Simulation summary

corundum-type gallium oxide, zinc-on-gallium substitution (Zn_Ga), charge -1 by HSE06 -> on-site spring constant k_min of zinc in the most compliant direction 7.6 eV/Å², on-site force constant of Zn along the intermediate principal axis 13.4 eV/Å², largest eigenvalue of the on-site force-constant matrix of Zn 13.4 eV/Å²